Sn2GeSiO8 (P2/m) | PBE | lattice constant a: 4.592 Å | lattice constant b: 3.031 Å | lattice constant c: 9.200 Å | density: 6.046 g/cm³ | mean distance to the nearest neighbour: 1.901 Å | β of the conventional cell: 91.34 °
ordered Sr₀.₅Ca₀.₅HfO₃ (Imm2) | SevenNet-l3i5+D3(BJ) (machine-learned potential) | bulk modulus: 164 GPa